Computed values

formula; symmetry; system; functional; remark; result
theta-aluminum(III) oxide; -; substitutional nitrogen on the oxygen site next to a vacancy on the oxygen sublattice (N_O–V_O), in the lowest-energy configuration along its migration path; DFT-HSE06; "a rival form or path lies close; not checked against measurements"; "algebraically smallest eigenvalue of P_ij, the elastic dipole tensor, in the +1 charge state with E_F at the valence-band edge (positive if the crystal expands) 1.0 eV; intermediate principal component of the defect elastic dipole in charge state +1, Fermi energy at the valence-band maximum, positive for a defect that expands the host 3.6 eV; largest principal value of the elastic dipole tensor in charge state +1 with the Fermi level at the VBM (positive for lattice expansion) 9.2 eV"
elemental silicon (Si); -; germanium interstitial (Ge_i), in the lowest-energy configuration along its migration path; DFT-r2SCAN; "a rival form or path lies close; this method missed its lab check"; "P_min (q = 0), lowest principal value of the elastic dipole tensor P_ij (P > 0 for expansion) 4.2 eV; P_2 (q = 0), elastic dipole tensor eigenvalue with P_1 ≤ P_2 ≤ P_3 (positive for expansion) 7.0 eV; highest principal component of the elastic dipole tensor, P_max (charge state 0, positive for expansion of the host) 16.2 eV"
4H-carborundum; -; substitutional arsenic on the silicon site next to substitutional fluorine on the carbon site (As_Si–F_C), ground-state configuration in each charge state; DD-r2SCAN; not checked against measurements; "algebraically smallest eigenvalue of P_ij, the elastic dipole tensor, in the +2 charge state with E_F at the valence-band edge (positive if the crystal expands) 1.1 eV; intermediate principal component of the defect elastic dipole in charge state +2, Fermi energy at the valence-band maximum, positive for a defect that expands the host 8.3 eV; largest principal value of the elastic dipole tensor in charge state +2 with the Fermi level at the VBM (positive for lattice expansion) 22.7 eV"
carbon (C); #227; substitutional iridium atom (Ir_C), ground-state configuration in each charge state; DD-r2SCAN; -; "algebraically smallest eigenvalue of P_ij, the elastic dipole tensor, in the -1 charge state with E_F at the valence-band edge (positive if the crystal expands) 36.7 eV; intermediate principal component of the defect elastic dipole in charge state -1, Fermi energy at the valence-band maximum, positive for a defect that expands the host 36.7 eV; largest principal value of the elastic dipole tensor in charge state -1 with the Fermi level at the VBM (positive for lattice expansion) 52.9 eV"
InGaZnO4; P2/m; Tc on Ga's site, with its cations ordered, in its lowest form at each charge; DD-r2SCAN; "the supercell may bias an open shell's anisotropy; not checked against measurements"; "algebraically smallest eigenvalue of P_ij, the elastic dipole tensor, in the +1 charge state with E_F at the valence-band edge (positive if the crystal expands) 3.8 eV; intermediate principal component of the defect elastic dipole in charge state +1, Fermi energy at the valence-band maximum, positive for a defect that expands the host 9.0 eV; largest principal value of the elastic dipole tensor in charge state +1 with the Fermi level at the VBM (positive for lattice expansion) 11.1 eV"
wurtzite AlN; P63mc; O on N's site next to a vacancy of N, in the lowest form on its migration path; DD-r2SCAN; "the pair may not be bound; a rival form or path lies close; not checked against measurements"; "algebraically smallest eigenvalue of P_ij, the elastic dipole tensor, in the +2 charge state with E_F at the valence-band edge (positive if the crystal expands) -8.0 eV; intermediate principal component of the defect elastic dipole in charge state +2, Fermi energy at the valence-band maximum, positive for a defect that expands the host -7.7 eV; largest principal value of the elastic dipole tensor in charge state +2 with the Fermi level at the VBM (positive for lattice expansion) 9.4 eV"
gallium monophosphide (GaP); -; substitutional titanium on the gallium site next to a vacancy on the gallium sublattice (Ti_Ga–V_Ga), in the lowest-energy configuration along its migration path; DFT-r2SCAN; not checked against measurements; "algebraically smallest eigenvalue of P_ij, the elastic dipole tensor, in the -2 charge state with E_F at the valence-band edge (positive if the crystal expands) -5.6 eV; intermediate principal component of the defect elastic dipole in charge state -2, Fermi energy at the valence-band maximum, positive for a defect that expands the host -3.3 eV; largest principal value of the elastic dipole tensor in charge state -2 with the Fermi level at the VBM (positive for lattice expansion) -2.0 eV"
monoclinic hafnium(IV) oxide; -; substitutional magnesium on the hafnium site (Mg_Hf), ground-state configuration in each charge state; DFT-HSE06; not checked against measurements; "P_min (q = 0), lowest principal value of the elastic dipole tensor P_ij (P > 0 for expansion) -5.9 eV; P_2 (q = 0), elastic dipole tensor eigenvalue with P_1 ≤ P_2 ≤ P_3 (positive for expansion) -2.2 eV; highest principal component of the elastic dipole tensor, P_max (charge state 0, positive for expansion of the host) 5.3 eV"
molybdenum (Mo); -; substitutional silicon atom next to a vacancy (Si_Mo–V_Mo), in the lowest-energy configuration along its migration path; RPBE; "a rival form or path lies close; the same calculation in PBEsol missed its lab check"; "lowest principal elastic dipole moment (positive sign: defect expands the lattice) -14.0 eV; middle principal value of the elastic dipole tensor P_ij (positive = expands the crystal) -14.0 eV; largest eigenvalue of the defect force-dipole tensor (positive when the defect expands the lattice) -13.7 eV"
α-titanium; -; substitutional rhenium atom (Re_Ti); RPBE; the same calculation in PBEsol missed its lab check; "lowest principal elastic dipole moment (positive sign: defect expands the lattice) -8.3 eV; middle principal value of the elastic dipole tensor P_ij (positive = expands the crystal) -3.6 eV; largest eigenvalue of the defect force-dipole tensor (positive when the defect expands the lattice) 3.5 eV"
β-trisilicon tetranitride; -; substitutional phosphorus on the silicon site (P_Si), ground-state configuration in each charge state; DD-r2SCAN; not checked against measurements; "algebraically smallest eigenvalue of P_ij, the elastic dipole tensor, in the +1 charge state with E_F at the valence-band edge (positive if the crystal expands) -6.7 eV; intermediate principal component of the defect elastic dipole in charge state +1, Fermi energy at the valence-band maximum, positive for a defect that expands the host -5.2 eV; largest principal value of the elastic dipole tensor in charge state +1 with the Fermi level at the VBM (positive for lattice expansion) -3.7 eV"
hafnium zirconate (HfZrO4); #7; substitutional aluminum on the hafnium site next to the hydrogen interstitial (Al_Hf–H_i), atomically ordered alloy, global-minimum geometry for each charge state q; DFT-HSE06; not checked against measurements; "P_min (q = 0), lowest principal value of the elastic dipole tensor P_ij (P > 0 for expansion) -8.7 eV; P_2 (q = 0), elastic dipole tensor eigenvalue with P_1 ≤ P_2 ≤ P_3 (positive for expansion) -3.2 eV; highest principal component of the elastic dipole tensor, P_max (charge state 0, positive for expansion of the host) 7.4 eV"